Q: What does r2SCAN on r2SCAN+rVV10 geometries give for a Si atom (in SiH4, which has no bond to the surface; bonded to 4 H) of reacted Si2H6 (split into H4Si (with no bond to the surface) and FH2Si (with F from the slab, on Si)) on Si(100)-(2×1) with the dangling bond of every dimer atom saturated by one F (adsorption density 0.85 nm⁻²) (remark: other products may be lower)?
A: The atoms-in-molecules (AIM) charge on Si in the ground state is 2.58 e, the Q_Bader of Si (final state, incl. core-hole charge) is 1.73 e and the increase in the adsorbate's Bader electron population with the core hole (an overestimate of the charge transfer) is 0.30.

Task: estimate the r²SCAN result for a vacancy–Ta defect pair (V(O)–Ta(Hf)) in ordered Hf₀.₅Zr₀.₅O₂ [Pc] (polar orthorhombic phase, alternating Hf/Zr (001) layers, charge state +3, O site coordinated by 2 Hf (2.13–2.25 Å) and 2 Zr (2.13–2.26 Å)).
Answer: atoms-in-molecules (AIM) charge of one oxygen atom 5.0 Å from the defect's center -1.29 e

Task: estimate the transition-state theory on r2SCAN+rVV10 result for the reaction Si-O + HCl → Si-Cl + H-O of one molecule with one Si-O bond in SiO₂ (amorphous, ordinary density, from bond switching) (attack at the Si of one SiO4 unit, 1.63 Å bond picked for low final-state energy, leaving O shared by 2 Si with a bridging angle of 130°) (remark: not checked against measurements; the glass is a bond-switching model; rough, as the saddle's unstable mode wasn't resolved; no tunnelling or back reaction).
Answer: log10 of the frequency factor in s⁻¹ at 25 °C, zero-point term included 12.0, log10 rate coefficient (s⁻¹, molecule already at the bond, 400 °C) 3.6, log10 of the number of reactions per bond per second at 400 °C when equilibrated with the gas at 1 bar -1.1, log10 of the frequency factor in s⁻¹ at 400 °C, zero-point term included 11.9, log10 rate coefficient (s⁻¹, molecule already at the bond, 900 °C) 7.1 and log10 of the number of reactions per bond per second at 900 °C when equilibrated with the gas at 1 bar 1.6

Task: estimate the r2SCAN+rVV10 result for HfO₂:Sc (Pca2₁, 12.5% cation-site substitution, 3.12% of O sites vacant for charge balance) ((001) film, +2% biaxial strain, Hf₂₈Sc₄O₆₂ SQS cell, homogeneous polarization switching via the tetragonal phase) (remark: the tetragonal structure is distorted).
Answer: mean anion–cation relative displacement 0.504 Å and average dynamical charge per anion along the switching path -1.88 e

Task: estimate the harmonic transition-state theory on r2SCAN+rVV10//rev-vdW-DF2 result for the reaction Al(CH3)* → Al* + CH3* on Al-terminated Al3Ti(110) precovered with 10.7 C per nm² (1.4 nm² of surface per periodic cell) (remark: the same calculation in rev-vdW-DF2 missed its lab check on clean surfaces' barriers; the surface itself rearranges; the layer rearranges into a lower form than its reference; the layer has a lower arrangement that the search missed; the saddle has no imaginary mode on a rigid slab; may include a further rebuilding of the surface).
Answer: base-10 logarithm of the per-site reverse rate constant in s⁻¹ at 300 °C and unit coverages 4.7

Task: estimate the r²SCAN result for interstitial C in wurtzite AlN [P63mc] (charge +1, Cs symmetry, local vibrational mode: the only one, mainly a stretch of N-C).
Answer: proportion of the vibrational mode's kinetic energy localised on the carbon of the defect 0.52, mode kinetic energy fraction on N at 1.24 Å from the defect's C 0.48 and angle between the c axis and the displacement of the defect C atom 52 deg

Q: What does PBEsol ΔSCF on r2SCAN+rVV10 geometries give for a Ti atom (bonded to 4 O, and to 2 Ni of the surface) of intact adsorbed Ti(OMe)4 on bare NiSi(010), in the setting Pnma, whose b is the shortest axis (coverage 0.89 per nm²) (remark: not checked against measurements; the thin slab distorts; the surface is metastable, as it has a lower form; partly dissociated, with a bond stretched by over 18%; less sure for a transition metal in a compound)?
A: The core-level Ti 2p3/2 binding-energy shift (relative to Ti bonded to 4 O in gaseous Ti(OMe)4, after adding the adsorbate-free surface's work function) is -2.18 eV.

Q: What does r²SCAN give for wurtzite-type AlN containing Si at 6.25% of cation sites and charge-balancing cation vacancies at 2.08% of cation sites ((0001)-oriented film at -2% epitaxial strain, biaxial, one Al₄₄Si₃N₄₈ special quasirandom structure, uniform switching through the hexagonal layered (h-BN-type) phase) (remark: the same calculation in r2SCAN+rVV10 missed its lab check; real films switch at far lower fields)?
A: The intrinsic switching field from the maximum slope of the energy path, forward is 44.1 MV/cm and the homogeneous-switching coercive field from the path's steepest slope, backward is 44.2 MV/cm.